DFT results

Task: estimate the transition-state theory on HSE06-D3(BJ)//r²SCAN+rVV10 result for the reaction Si2H6(g) → SiH3* + SiH3* (dissociative adsorption) at neighbouring atoms of two dimers in one row (bare Si and bare Si) on otherwise H-passivated Si(001)-2×1 surface (in-plane supercell area 2.36 nm²) (remark: r2SCAN+rVV10 missed its lab check on barriers).
Answer: log10 of the rate constant of crossing the barrier in s⁻¹ (from the adsorbed state, 800 °C) 10.3 and log10 of the rate constant of crossing the barrier in s⁻¹ (from the adsorbed state, 1000 °C) 10.5

Task: estimate the transition-state theory on rev-vdW-DF2//r²SCAN+rVV10 result for the reaction O-H* + O-AlMe(OiPr)* → (O)2Al(OiPr)* + CH4 (later ligand exchange; following O-H* + AlMe2(OiPr) → O-AlMe(OiPr)* + CH4; the grafted Al is bonded to one O and one OH of the surface) on amorphous SiO2 with 4.1 OH per nm² (1.45 nm² cell) (remark: r2SCAN+rVV10 missed its lab check on barriers; a higher saddle may lie on the way; one patch of a glass that a learned potential made).
Answer: log10 of the rate constant of crossing the barrier in s⁻¹ (100 °C) 0.7, log10 of the rate constant of crossing the barrier in s⁻¹ (200 °C) 3.2, log10 of the rate constant of crossing the barrier in s⁻¹ (300 °C) 4.7 and log10 of the rate constant of crossing the barrier in s⁻¹ (400 °C) 5.9